DFT results

Crystal; Symmetry; Method; Result
CoBiSeO₆; P3̄1c, No. 163; HSE06; "electronic part of the relative permittivity (εel) 5.32; RI 2.31; Δn 0.061; below-gap reflectance 0.156; electronic polarisability 14.7 Å³ per formula unit"
Ba2AuAs; Fm-3m; r2SCAN and r2SCAN+rVV10; "electronic part of the relative permittivity (εel) 15.7; ionic dielectric constant 14.0; RI 3.96; Δn 0.000; below-gap reflectance 0.356; electronic polarisability 24.6 Å³ per formula unit"